Computed values

1. FeSiU (Pnma): r2SCAN color coordinate L* 78, redness (a*) 1, yellowness (b*) 1, metric chroma C*ab 2
2. Cu3S2 (Cm): r2SCAN color coordinate L* 47, redness (a*) -9, yellowness (b*) -1, metric chroma C*ab 9
3. Mg3Rh3Sn (R-3m): r2SCAN color coordinate L* 83, redness (a*) -4, yellowness (b*) 4, metric chroma C*ab 6
4. HfIrNiSc (F-43m): r2SCAN color coordinate L* 68, redness (a*) 5, yellowness (b*) 5, metric chroma C*ab 7